DFT results

## Ca2CuO2Cl2 in I4/mmm, (100) surface, 3.8 Å film
HSEsol results
remark: doubtful: it includes the strain energy of another functional's geometry
surface energy σ: 0.7 J m-2

## ZrPS in P4/nmm, (100) surface, 5.3 Å film
r2SCAN+SOC results
work function: 4.0 eV

## Ti$_6$O in C2/m, point defect $\mathrm{Bi_{Ti}}$, 1 in every 24 substituted
r2SCAN+rVV10 results
average DOS within approximately ±0.4 eV of the Fermi level: 0.881 states/eV per atom

## B2 VRu in Pm$\bar{3}$m, point defect $\mathrm{Re_{V}}$, 1 in every 16 substituted
PET-OMat-S (machine-learned potential) results
substitutional energy: 0.9 eV

## Sr$_4$Pd$_5$Zn$_3$ in P$\bar{6}$m2, point defect $\mathrm{Hg_{Zn}}$ (site 2 of 2), 1 in every 9 substituted
r2SCAN+SOC results
average DOS within approximately ±0.4 eV of the Fermi level: 0.366 states/eV per atom

## WMoC in P$\bar{3}$m1, neutral point defect $\mathrm{V_{W}}$, 24-site supercell
vdW-DF2 results
average DOS within approximately ±0.4 eV of the Fermi level: 0.566 states/eV per atom

## Mo2C in Pnnm, (010) surface, 13.0 Å film
r²SCAN results
work function: 3.7 eV
measured: Mo2C (phase not stated): work function 4.74 eV

## Hf$_2$NbCN$_2$ (110) surface in I4mm, 9.0 Å thin film
r2SCAN+D3(BJ)-ATM+SOC results
work function: 2.7 eV

## ordered AlAs$_{0.5}$Sb$_{0.5}$ in Cm, point defect $\mathrm{Sn_{Sb}}$ (site 1 of 3), 1 in every 8 substituted
TM results
remark: doubtful: it includes the strain energy of another functional's geometry
substitutional energy: 0.4 eV

## Ag$_2$Cd$_4$Tl$_2$S$_7$Cl in P1, middle one of the dopant pairs
LDA results
remark: doubtful: it includes the strain energy of another functional's geometry
defect–defect interaction energy (negative if attractive): -0.872 eV

## In$_2$S$_2$Te in I4$_1$md, point defect $\mathrm{Sb_{S}}$, 1 in every 12 substituted
GGA-PBEsol results
remark: doubtful
net μ$_{spin}$ per cell: 0.115 μ_B
largest local spin magnetic moment μ$_{spin}$: 0.028 μ_B

## Ca3Ir2B in C2/c
r²SCAN results
minimum interatomic distance: 1.953 Å